Simulation summary

## PdKH(100) slab (Cmcm, no. 63), film 13.6 angstroms in thickness
r2SCAN results
ionization potential: 3.07 eV

## orthorhombic GdF$_{3}$(010) slab, film 10.4 angstroms in thickness
r2SCAN results
ionization potential: 9.31 eV

## MnBaP$_{2}$S$_{8}$(11$\bar{2}$0) slab (P$\bar{3}$, no. 147), film 8.7 angstroms in thickness
HSE06 results
ionization potential: 5.96 eV

## Ga4TeSeS2, free-standing 2D crystal
MS1 results
remark: doubtful
ionization potential: 5.43 eV

## InYI$_{6}$ (C2, no. 5), 2D sheet, 3-layer
r2SCAN+D3(BJ) results
ionization potential: 6.66 eV

## SnPb$_{4}$S$_{4}$Se(010) slab (Cm, no. 8), film 6.3 angstroms in thickness
HSE03 results
ionization potential: 4.40 eV

## Pd$_{2}$ZrO$_{6}$(11$\bar{2}$0) slab (P$\bar{3}$1m, no. 162), film 7.6 angstroms in thickness
r2SCAN results
ionization potential: 6.74 eV

## Sr2MgBi2 (Cmc21), (100) surface, 4.9 Å film
r2SCAN results
ionization potential: 3.88 eV

## HgMgI$_{2}$, (11$\bar{2}$0)-oriented film, thickness: approx. 8 Å, indexing: ordered cell
rMS-RPBEl results
ionization potential: 5.05 eV

## HfS$_{2}$ (R$\bar{3}$m, no. 166), 2D sheet, 3-layer
LDA results
ionization potential: 6.51 eV

## CaAl2Se4 (I422), (100) surface, 7.4 Å film
r2SCAN results
ionization potential: 6.50 eV

## Cr$_{2}$Mg$_{2}$O$_{7}$, (110)-oriented film, roughly 15 angstroms thick, using the ordered phase's crystallographic axes, outermost oxygen atoms replaced by selenium
HISS results
remark: doubtful
ionization potential: 6.15 eV

## NbS$_{2}$Br$_{2}$ (C2/m, no. 12), 2D sheet, 1-layer-thick film
r2SCAN+D3(BJ) results
ionization potential: 5.89 eV

## Ba3Se2Po (P-3m1), (10-10) surface, 16.4 Å film
r2SCAN+D3(BJ)-ATM results
ionization potential: 3.98 eV

## stannite CdCu$_{2}$SiTe$_{4}$(100) slab, film 15.2 angstroms in thickness
PBEsol results
ionization potential: 5.23 eV

## AlSb(100) slab (P4$_{2}$/mnm, no. 136), film 11.2 angstroms in thickness
optPBE-vdW results
ionization potential: 5.14 eV
experimental value: AlSb (phase not stated): ionisation energy 5.22 eV (photothreshold)

## MnSc$_{2}$Mg$_{2}$S$_{6}$, (110)-oriented film, roughly 10 angstroms thick, using the ordered phase's crystallographic axes, outermost sulfur atoms replaced by selenium
HISS results
ionization potential: 6.37 eV

## Hg$_{2}$SiS$_{4}$(101) slab (I$\bar{4}$2m, no. 121), film 15.1 angstroms in thickness
PBEsol results
ionization potential: 6.21 eV

## MoWSSe$_{3}$, 2D sheet
r2SCAN results
remark: doubtful
ionization potential: 5.74 eV

## BaCaSn, (001) film, about 10 Å thick
HISS results
ionization potential: 2.58 eV

## PtCs$_{2}$F$_{6}$(11$\bar{2}$0) slab (P$\bar{3}$m1, no. 164), film 6.2 angstroms in thickness
HSE03 results
ionization potential: 7.03 eV

## PdSr$_{2}$O$_{4}$(010) slab (Pbam, no. 55), film 14.6 angstroms in thickness
r2SCAN+D3(BJ)-ATM results
ionization potential: 3.94 eV

## pyrite-type PbO$_{2}$(001) slab, film 5.4 angstroms in thickness
HSE06 results
ionization potential: 8.39 eV

## Sb$_{3}$AsS$_{6}$, Se replacing S ($\mathrm{Se_{S}}$) (site 4 of 6) in a sheet, 1/18 substitution
r2SCAN results
remark: doubtful: it relaxed to a cell whose proportions differ from the given one's by over 8%
ionization potential: 5.79 eV

## TlKSe$_{3}$(110) slab (Cmc2$_{1}$, no. 36), film 12.0 angstroms in thickness
r2SCAN results
ionization potential: 4.87 eV

## Ga$_{5}$N$_{2}$P$_{2}$Sb(11$\bar{2}$0) slab (R3m, no. 160), film 7.3 angstroms in thickness
PBEsol results
ionization potential: 4.45 eV

## ZnCd$_{4}$SeTe$_{4}$(11$\bar{2}$0) slab (R3m, no. 160), film 6.7 angstroms in thickness
HSE06 results
ionization potential: 5.83 eV

## Zn$_{3}$Se$_{2}$Te(100) slab (I$\bar{4}$m2, no. 119), film 8.2 angstroms in thickness
PBEsol results
ionization potential: 5.34 eV

## PbI$_{2}$, 2D sheet
r2SCAN results
ionization potential: 6.70 eV

## Au2BaGeTe4(010) (I222, no. 23), film 15.9 angstroms in thickness
PBEsol+D3(BJ) results
ionization potential: 5.26 eV

## SnTiS$_{4}$(001) slab (P2$_{1}$/c, no. 14), film 9.1 angstroms in thickness
HISS results
ionization potential: 6.13 eV

## ZrBaN$_{2}$, (100)-oriented film, ~10 Å thick, outermost Ba replaced by Ca
vdW-DF3-opt2 results
ionization potential: 3.42 eV